Calculated properties

t-HfO2, La incorporated on the Hf sublattice; DD-RSH-CAM; off-center displacement of La (charge state +1): 0.09 angstrom
As_2O≡Ga• near Al2O3 on cation-terminated In0.5Ga0.5As(001), 0.5 Å into the In0.5Ga0.5As from interface 1, the upper cation-terminated (001) face of In0.5Ga0.5As against Al2O3, total charge 0, reaction: among the atoms of Ga-H + HCl, a step that breaks Cl-H and forms In-Cl, Al-O and H-H; HSE06 hybrid DFT (remark: one path at one site in one model; a more direct path may be much lower; the H2 is bound to the site; an end point may not be fully relaxed; not checked against measurements); activation barrier in the forward direction: 0.05 eV